Calculated properties

monoclinic ZrO2 in P21/c, Nb on Zr's site next to Y on Zr's site, charge 0 by r²SCAN => Bader charge of O (one atom 0.6 Å from the defect's centre) -1.22 e, Bader charge of O (mean over 2 atoms 2.4 Å from the defect's centre) -1.31 e, Bader charge of O (one atom 2.5 Å from the defect's centre) -1.31 e, Bader charge of Zr (one atom 2.8 Å from the defect's centre) 2.66 e, Bader charge of O (one atom 2.8 Å from the defect's centre) -1.23 e, Bader charge of O (one atom 2.9 Å from the defect's centre) -1.34 e